Simulation summary

Pt atom migration along the coincidence-matched Cu(111)/TiN(111) heterointerface with N-terminated TiN (4:3 supercell match, relative rotation 30°, with the strain (-2.4% and -2.4%) applied to TiN) was studied in r²SCAN (remark: this method missed its lab check; an idealized interface), where its vacancy-mediated migration barrier of substitutional Pt on Cu sites along [-101], as an Pt–vacancy pair equals 1.51 eV and its vacancy-mediated migration barrier of substitutional Pt on Cu sites along [1-21], as an Pt–vacancy pair equals 1.51 eV.
Within r²SCAN, diffusion of Pt along the Cu(111)–TaN(0001) coincidence boundary, with Ta-terminated WC-type TaN (4:3 supercell match, relative rotation 30°, with the strain (-0.6% and -0.6%) applied to TaN) (remark: this method missed its lab check; an idealized interface; may depend on the cell's width) is found to have a vacancy-mediated migration barrier of substitutional Pt on Cu sites along [-101], as an Pt–vacancy pair of 0.89 eV and a vacancy-mediated migration barrier of substitutional Pt on Cu sites along [1-21], as an Pt–vacancy pair of 0.89 eV.